HSE06 hybrid DFT predicts that a Mo atom occupying a Ti lattice site in tetragonal strontium titanate (charge 0, spin 1, about C4h symmetry) (remark: some of the distortion may be the host's own) has a total spin population on the Mo atoms of 1.32 electrons, a total spin population on the O atoms of 0.30 electrons, a total spin population on the Sr atoms of 0.02 electrons and a total spin population on the Ti atoms of 0.36 electrons.
r2SCAN on HSE06 geometries predicts that a Mo atom occupying a Ti lattice site in rutile titanium dioxide [P42/mnm, tetragonal] (0 charge state, total spin 1, close to C2h) has a total spin population on the Mo atoms of 1.39 electrons, a total spin population on the O atoms of 0.24 electrons and a total spin population on the Ti atoms of 0.37 electrons.